First-principles data

## TaIr3 [Pm-3m, cubic], on the lattice of FeIr3
vdW-DF-cx results
c44: 374.0 GPa
ν_H: 0.262
longitudinal wave velocity of the polycrystalline aggregate: 6.264 km s⁻¹
speed of sound (shear waves, polycrystal): 3.560 km s⁻¹
Debye characteristic temperature from elastic data: 494.0 K

## YSc4In2N7 [R3m, rhombohedral]
PET-OMAD-S (machine-learned potential) results
c44: 96.38 GPa
ν_H: 0.245
longitudinal wave velocity of the polycrystalline aggregate: 7.569 km s⁻¹
speed of sound (shear waves, polycrystal): 4.396 km s⁻¹
Debye characteristic temperature from elastic data: 634.7 K

## CdHg2STe2 [P3m1]
LDA results
c44: 12.22 GPa
ν_H: 0.369
longitudinal wave velocity of the polycrystalline aggregate: 3.074 km s⁻¹
speed of sound (shear waves, polycrystal): 1.399 km s⁻¹
Debye characteristic temperature from elastic data: 150.2 K

## GaAl2As2Sb [P3m1, trigonal]
LDA results
c44: 31.71 GPa
ν_H: 0.271
Vickers hardness (empirical model): 5.374 GPa
longitudinal wave velocity of the polycrystalline aggregate: 5.026 km s⁻¹
speed of sound (shear waves, polycrystal): 2.819 km s⁻¹
Debye characteristic temperature from elastic data: 321.9 K